Calculated properties

compound  system  method  kinetic energy of the Mo along the normal (at 138.38 fs) [eV]  kinetic energy of the Mo along the normal (at 174.38 fs) [eV]  kinetic energy of the Mo along the normal (at 216.38 fs) [eV]
bare Mo(110)  recoil ejection of Mo from the surface, kick along the outward normal to the Mo atom, which has 10 Mo-Mo bonds to the surface and is outermost, 0.84 nm² cell at 0 K, one trajectory after a recoil of 8.041 eV  r2SCAN molecular dynamics  1.06  0.73  0.57